[AM05] beta-RbCrCl3 (space group C2/m), (100) surface, 18.0 Å film (remark: not the ground state): electron affinity = 3.07 eV
[LDA] SrCaMgAsSb (1 1 0) (space group Cmc2_1), slab thickness = 8.7 Å: electron affinity = 1.94 eV
[HSE06] CsKCd2Sb2 (11-20) (space group P-3m1), slab thickness = 7.2 Å: electron affinity = 3.00 eV
[r2SCAN] O'3-NaNiO2 (space group C2/m), (100) surface, 7.5 Å film: electron affinity = 5.56 eV
[WC] InBi (space group P63mc), (11-20) surface, 7.1 Å film: electron affinity = 3.90 eV
[HSE06] Hf2ZrSe6, neutral selenium-site vacancy (VSe) (next to 3 Hf) in a sheet, simulation box of 27 atoms: electron affinity = 4.57 eV
[LDA] Rb3OI (11-20) (space group P6_3/mmc), slab thickness = 15.4 Å: electron affinity = 1.61 eV
[r2SCAN+rVV10] RaSr2F6 (1 0 0) (space group I4/mmm), slab thickness = 8.4 Å: electron affinity = 0.70 eV